Calculated properties

Formula; Case; Functional; Minimum C-W distance from the solute [Å]; C solute charge from Bader analysis [e]; Carbon solute atomic volume from Voronoi analysis [Å3]
C at the Σ5 (001) twist grain boundary in bcc W; most stable site, one solute atom per 1.00 nm²; DFT (r2SCAN); 2.15; -1.63; 10.5